Compound	Case	Theory	Remark	Result
amorphous SiO2 with 4.1 OH/nm²	band of the Si-O stretch of OH bonded to Si (mixed with the bend of OH bonded to Si; motion of the slab's own bonds; the higher in wavenumber of 2 such; one mode per cell) at the reacting site before the step O-H* + Si(nPr)(OMe)3 → O-Si(OMe)3* + C3H8, in-plane cell area of 1.5 nm²	DFT-PBEsol	not checked against measurements; one small patch, and a learned potential made the glass; rough, from few k-points	infrared intensity (per cell, summed over both in-plane directions) 41 km/mol
NH2/NH-terminated β-Si3N4(0001) (6.0 NH2 nm⁻², 6.0 NH nm⁻²)	band of the rock of NH2 bonded to Si (the highest in wavenumber of 3 such; one mode per cell) at the reacting site after the step N-H* + Hf(NEtMe)4 → N-Hf(NEtMe)3* + HNEtMe, in-plane cell area of 1.5 nm²	rev-vdW-DF2	not checked against measurements; the product may have lower forms	infrared intensity (per cell, field normal to the surface) 8.6 km/mol